First-principles data

Compound; Space group; Theory; Result
FeCo₃ intermetallic; Pm3̄m; r2SCAN meta-GGA; net magnetic moment 2.04 μB per atom
lutetium molybdenum oxide LuMoO₄; C2/c; r2SCAN+U; formation energy -2.88 eV per atom